{"compound": "wz-AlN:Zn,W with 6.25% Zn and 2.08% W as percentages of all cation sites", "system": "fully relaxed, single Al44Zn3WN48 SQS", "method": "HSE06", "static permittivity perpendicular to c (at fixed strain)": 8.19, "static permittivity along c (at fixed strain)": 10.07}
{"compound": "wurtzite GaN alloyed with Sc at 41.7% of the cation sites", "system": "(0001) film, 0% epitaxial strain, one Ga28Sc20N48 SQS supercell", "method": "r2SCAN+rVV10", "remark": "not checked against measurements", "static permittivity perpendicular to c (at fixed strain)": 10.86, "static permittivity along c (at fixed strain)": 13.78}
{"compound": "wurtzite AlN alloyed with B at 25% of the cation sites", "system": "fully relaxed, single Al36B12N48 SQS", "method": "r2SCAN+rVV10", "static permittivity perpendicular to c (at fixed strain)": 8.80, "static permittivity along c (at fixed strain)": 11.80}
{"compound": "wurtzite GaN with Li on 12.5% of the cation sites and Hf on 25% of the cation sites", "system": "stress-free, one quasi-random Ga30Hf12Li6N48 cell", "method": "HSE06", "remark": "not checked against measurements", "static permittivity perpendicular to c (at fixed strain)": 10.35, "static permittivity along c (at fixed strain)": 16.82}
{"compound": "wurtzite AlN with B on 12.5% of the cation sites", "system": "stress-free, one quasi-random Al42B6N48 cell", "method": "HSE06", "static permittivity perpendicular to c (at fixed strain)": 8.28, "static permittivity along c (at fixed strain)": 9.66}
{"compound": "wurtzite GaN with Lu on 8.33% of the cation sites", "system": "(0001) film at -1% biaxial strain, one quasi-random Ga44Lu4N48 cell", "method": "r2SCAN+rVV10", "remark": "not checked against measurements", "static permittivity perpendicular to c (at fixed strain)": 9.58, "static permittivity along c (at fixed strain)": 10.89}
{"compound": "wz-AlN:Mg,Zr with 16.7% Mg and 16.7% Zr as percentages of all cation sites", "system": "fully relaxed, single Al32Mg8Zr8N48 SQS", "method": "LDA", "static permittivity perpendicular to c (at fixed strain)": 9.86, "static permittivity along c (at fixed strain)": 13.53}
{"compound": "wz-AlN:Mg,Zr with 16.7% Mg and 16.7% Zr as percentages of all cation sites", "system": "(0001) film, +3% epitaxial strain, one Al32Mg8Zr8N48 SQS supercell", "method": "r2SCAN+rVV10", "remark": "not checked against measurements", "static permittivity perpendicular to c (at fixed strain)": 9.91, "static permittivity along c (at fixed strain)": 15.30}